Computed values

Within TASK, interstitial O near the interface of amorphous SiO2 on amorphous InGaZnO4 (model 2) (in InGaZnO4 (amorphous), d = 4.0 Å from interface 2, bonded neighbours 2 In + 1 Zn and 2 In + 1 Zn in charge states +2 and -2, respectively) (remark: one site in one model; the glass itself may hold the carrier; the defect moves or rebonds away from this site; the same calculation in HSE06 missed its lab check) is found to have an Et − Ev (+1/0), a-InGaZnO4 of 0.14 eV.